Simulation summary

- α-cristobalite SiO2(101) with 4.9 single silanols per nm², surface O atom (bonded to Si, and to Hf of the adsorbate; 0.4 Å below the adsorbate-free surface's top heavy atom) beside the adsorbed product of the step O-Hf(OiPr)3* + H2O → O-Hf(OH)(OiPr)2* + iPrOH (earlier: Hf(OiPr)4 monomer binds at O-H and loses OiPr as iPrOH), coverage 0.61 per nm²: HSE06 ΔSCF on r2SCAN+rVV10 geometries (remark: its lab check passed, but had no case like this; the product may have lower forms) core-level O 1s binding energy (from the vacuum level of the adsorbate-free surface, calibrated to one measured line) 536.95 eV, core-level O 1s binding-energy shift (relative to the substrate's own line) -1.00 eV
- melt-quenched amorphous InGaZnO4 (quench rate 270 K/ps), O atom (bonded to 1 In, 1 Ga and 1 Zn at 1.83 to 2.04 Å), pristine structure from quench run 3: HSE06 on r2SCAN geometries (remark: such values missed their lab check; a learned potential made the glass) quadrupole coupling C_Q of ¹⁷O 6.25 MHz